## (10-10) 180° domain wall in wurtzite GaN, the zigzag inversion boundary IDB*, at +5% biaxial strain across the polar axis
HSE06 on r2SCAN+rVV10 geometries results
remark: not checked against measurements
E_DW: 231 mJ/m²
ΔE‡ for a one-step displacement of the whole domain wall, per wall area: 393.3 mJ/m²

## the 180° domain wall on (11-20) in wurtzite Al0.500Ga0.500N, the armchair inversion boundary, one random arrangement of 240 sites
r2SCAN on r2SCAN+rVV10 geometries results
remark: not checked against measurements
E_DW: 339 mJ/m²
mean ΔE_DW,mig (flat wall, single step): 330 mJ/m²

## (100)-oriented 180° domain wall in tetragonal PbTiO3, at -2% biaxial strain across the polar axis
r2SCAN+rVV10 results
remark: not checked against measurements
E_DW: 327.2 mJ/m²
ΔE‡ for a one-step displacement of the whole domain wall, per wall area: 396.3 mJ/m²
lattice depinning field of the domain wall moving as a whole, 0 K: 14 MV/cm
change in polarization across the domain wall: 228.9 μC/cm2
expansion normal to the domain wall: 4 pm
largest Bloch-like polar displacement in the wall: 0.000 Å

## (10-10) 180° domain wall in wurtzite Al0.833Ca0.083Si0.083N, the zigzag inversion boundary IDB*, one random arrangement of 216 sites
HSE06 on r2SCAN+rVV10 geometries results
remark: not checked against measurements
E_DW: 233 mJ/m²
mean ΔE_DW,mig (flat wall, single step): 543 mJ/m²

## (11-20) 180° domain wall in wurtzite CuBr, the armchair inversion boundary
LDA on r2SCAN+rVV10 geometries results
remark: not checked against measurements; a lower form on the path isn't counted
E_DW: -9.4 mJ/m²
ΔE‡ for a one-step displacement of the whole domain wall, per wall area: 60.8 mJ/m²

## (010)-oriented 180° domain boundary in polar orthorhombic Hf0.75Zr0.25O2, space group Pca2_1, with the tetragonal pattern kept and the polar layers in register, cations ordered with one Zr in each 12-atom cell
LDA on r2SCAN+rVV10 geometries results
remark: not checked against measurements
E_DW: 420 mJ/m²
barrier for the whole wall to move one step, with oxygen staying in its cation tetrahedron: 46.2 mJ/m²

## the 180° domain wall on (11-20) in wurtzite Al0.750Mg0.125Hf0.125N, the armchair inversion boundary, one random arrangement of 240 sites
PBEsol on r2SCAN+rVV10 geometries results
remark: not checked against measurements
E_DW: 254 mJ/m²
mean ΔE_DW,mig (flat wall, single step): 176 mJ/m²

## the 180° domain wall on (11-20) in wurtzite CdSe, the armchair inversion boundary, at +3% biaxial strain across the polar axis
LDA on r2SCAN+rVV10 geometries results
remark: not checked against measurements
E_DW: 97.5 mJ/m²
ΔE‡ for a one-step displacement of the whole domain wall, per wall area: 81.6 mJ/m²